Calculated properties

intermetallic Au3In3Sn [R-3], (0001) face, 11.3 Å film by DFT (PBEsol) => surface energy 0.54 J/m2